Computed values

- Ba₂Au₂Sn(010) surface (Immm, No. 71), slab thickness = 12.8 Å: DFT-HSE06 WF 3.11 eV